According to r²SCAN+U, rhombohedral magnesium aluminum vanadium oxide MgAl4VO8 (R3m, #160) has a ⟨V_Bader⟩(Mg) of 4.9 Å3, a ⟨V_Bader⟩(Al) of 3.4 Å3, a ⟨V_Bader⟩(V) of 9.2 Å3 and a ⟨V_Bader⟩(O) of 13.3 Å3.
At the r²SCAN level, orthorhombic europium tin oxide Eu2SnO4 (Pbam, #55) shows a ⟨V_Bader⟩(Eu) of 17.8 Å3, a ⟨V_Bader⟩(Sn) of 11.1 Å3 and a ⟨V_Bader⟩(O) of 13.8 Å3.